Computed values

With r²SCAN+rVV10, we obtain for SiMe3(OH) adsorbed on bare NiAl(110) (coverage 1.08 per nm², intact) a molecular deformation energy on adsorption of 0.11 eV.